DFT results

Pr$_4$B$_4$O$_{11}$F$_2$ (#15) by r2SCAN meta-GGA -> nearest neighbours (B–O) 1.36 Å, nearest neighbours (Pr–O) 2.40 Å, nearest neighbours (Pr–F) 2.51 Å
Ac2MgIrO6 (P21/c) by r2SCAN meta-GGA -> energy of formation -2.8 eV per atom
C11H20Cl3GaN2 (P-1) by r2SCAN+rVV10 -> electrons per atom (filled shells, Ga 4p) 1.0, band centre from the valence band top (filled shells, Ga 4p) -3.24 eV, electrons per atom (filled shells, C 2p) 2.9, band centre from the valence band top (filled shells, C 2p) -4.63 eV, electrons per atom (filled shells, Cl 3p) 5.5, band centre from the valence band top (filled shells, Cl 3p) -1.97 eV
intermetallic VCo$_2$Pd (#166) by r2SCAN + SOC -> magnetic anisotropy constant 0.76 MJ/m³, magnetic anisotropy energy 0.077 meV per magnetic atom, magnetic anisotropy field 7.2 T, magnetic hardness parameter 3.71, bound on the energy product 14 kJ/m³, spin magnetisation 0.26 T
manganese platinum bromide (Mn$_2$PtBr$_8$) (#12) by r2SCAN+U+rVV10 -> field gradient Vzz (Mn) 4.15 ×10²¹ V/m², field gradient's asymmetry (Mn) 0.54, quadrupole coupling size (Mn) 33.1 MHz, highest NQR line (Mn) 9.46 MHz
intermetallic Pt$_6$Zn$_5$Al (#71) by r2SCAN meta-GGA -> permittivity at 633 nm (ε1) -5.5, permittivity at 633 nm (ε2) 13
strontium platinum gallium phosphide (Sr$_2$Pt$_7$GaP$_3$) (#119) by r2SCAN meta-GGA -> field gradient Vzz (Sr) 1.79 ×10²¹ V/m², field gradient's asymmetry (Sr) 0.82, quadrupole coupling size (Sr) 13.2 MHz, highest NQR line (Sr) 2.08 MHz, field gradient Vzz (Ga) -0.52 ×10²¹ V/m², field gradient's asymmetry (Ga) 0.00
BaRh2GeAs (I4mm) by r2SCAN meta-GGA -> permittivity at 633 nm (ε1) 2.3, permittivity at 633 nm (ε2) 16
intermetallic NiRh$_9$Pt$_2$ (#123) by r2SCAN meta-GGA -> energy of formation 0.0 eV per atom
titanium manganese boride (Ti$_2$MnB$_2$) (#127) by r2SCAN meta-GGA -> absorption of a small sphere in water (400 to 700 nm) 9.8 μm²/μm³, absorption of a small sphere in water (700 to 1350 nm) 4.4 μm²/μm³
VNiGa2 (P4/mmm) by r2SCAN meta-GGA -> mean Bader charge (V) 0.63 e, mean Bader charge (Ni) -0.31 e, mean Bader charge (Ga) -0.16 e
ordered TiIn$_{0.2}$Ga$_{0.8}$ (#123) by r2SCAN meta-GGA -> mean Bader charge (Ti) 0.93 e, mean Bader charge (In) -0.77 e, mean Bader charge (Ga) -0.97 e
CsGeSbBr6 (P312) by r2SCAN+rVV10 shifted to the HSE06 gap -> refractive index at long wavelengths 2.07, electronic permittivity 4.28, refractive index at 589 nm 2.19, birefringence at long wavelengths 0.027, birefringence at 589 nm 0.042, Abbe number 11
BaMnSn2F8 (P-1) by r2SCAN+U+rVV10 -> electron mass (at 3° from c) 0.57 m_e, electron mass (at 2° from the normal to the bc plane) 1.5 m_e, electron mass (at 3° from b) 2.2 m_e
Zn$_2$TbGdAs$_2$O$_2$ (#99) by r2SCAN meta-GGA -> distance to the next valence band of its spin 0.00 eV
PdS$_2$O$_6$F$_2$ (#147) by r2SCAN+rVV10 -> shear modulus 15.3 GPa, Young's modulus 37.6 GPa, Poisson ratio 0.23, density 3.40 g/cm³, hydrostatic bulk modulus 23.1 GPa, universal anisotropy index 1.3